Within DD-r²SCANH, the Ta_Si^× defect in Ba3Fe3Si2TaO14 in P321 (periodic cell with 46 atoms) (remark: not the ground state) is found to have a theoretical widest gap near the Fermi level of 3.020 eV, a theoretical gap between filled and empty levels of 1.236 eV, a net spin moment of the cell of 29 μB and a largest spin moment on one atom of 4.042 μB.

Within hybrid DFT (HSE06), the (100) surface plane of Cs2PdTe2 in Immm (4.1-Å-thick slab) is found to have a theoretical smallest direct gap of 1.254 eV.

Within DFT-PBEsol, the Zn_Pt^× defect in PtAu2Zn in P4/mmm (32-atom supercell, referenced to the pure elements) (remark: doubtful) is found to have a formation energy of 0.29 eV.

The V_Co^× defect in Mg2Rh5CoB2 in P4/mbm (periodic cell with 40 atoms) was studied in DFT (r2SCAN), where its mean outward shift of the defect site's first shell of neighbours equals -0.041 Å and its largest shift of a host atom equals 0.116 Å.

The (010) surface plane of ScAlO3 in P2_1/m (8.1-Å-thick slab) was studied in rigid-ion Morse (force field), where its surface energy equals 1.93 J/m2.

ordered TiTa0.25Nb0.75Te in I4mm was studied in MACE-MPA-0 (machine-learned potential) (remark: doubtful: it includes the strain energy of another functional's geometry), where its energy of mixing from TiNbTe and TiTaTe in the P4/nmm structure equals -1.180 meV/atom.

Within AM05, the Lu_La defect in La2Au3GaAl4 in C222 (1 out of 6) is found to have a density of states within about 0.4 eV of the Fermi level of 0.435 states/eV per atom.

A neutral Bi vacancy in Ti6Bi2As in P31m (27-atom cell) was studied in DFT (r2SCAN), where its density of states within about 0.4 eV of the Fermi level equals 0.918 states/eV per atom.

The La_Y defect in Y2AgNi3Ge4 in C222 (1 out of 6) was studied in DFT (r2SCAN), where its density of states within about 0.4 eV of the Fermi level equals 0.462 states/eV per atom.

Within PBEsol+SOC, the Sb_Te defect in Ca2TeCl2 in P-3m1 (1 out of 6) (remark: doubtful: the moment doesn't fit the electron count, so bands are partly filled on this k-mesh) is found to have a net spin moment of the cell of 0.666 μB, a largest spin moment on one atom of 0.169 μB and a largest orbital moment on one atom, in size of 0.037 μB.

Within hybrid DFT (HSE06), the (110) surface of Ba3MgAg2 in P4/mmm (8.6 Å film) (remark: doubtful) is found to have a density of states within about 0.2 eV of the Fermi level of 0.883 states/eV per atom.

Within MS1, the W_Ni defect (site 1 of 2) in BaNi4O8 in R-3m (doped with 25% tungsten) (remark: doubtful: the average over energy may be far from the value at the Fermi level itself, and can even change the other way) is found to have a density of states within about 0.4 eV of the Fermi level of 0.217 states/eV per atom and a spin polarisation near the Fermi level of 99.89 %.